First-principles data

amorphous TiO2 with 4.1×10¹⁴ OH/cm², MoO2Cl2 adsorbed on a full inhibitor layer of ethanol (bound by EtOH + OH* → C2H5O* + H2O; 4.1 per nm²), less one molecule per cell,, A = 1.46 nm², P = 10 Pa by transition-state theory on HSE06-D3(BJ)//r²SCAN+rVV10 (remark: not checked against measurements; one patch of a glass that a learned potential made; with estimated vibrations) -> log10 θ_eq of the intact molecule at 400 °C, neglecting reactions -2.5
bare copper(111), HfCl4 adsorbed on a full inhibitor layer of methanethiol (bound by MeSH → CH3S* + ½ H2; 6.1 per nm²), less one molecule per cell,, A = 1.48 nm², P = 10 Pa by transition-state theory on r²SCAN+rVV10 (remark: not checked against measurements; the inhibitors move aside, over an unknown barrier; with estimated vibrations) -> log10 θ_eq of the intact molecule at 250 °C, neglecting reactions 0.0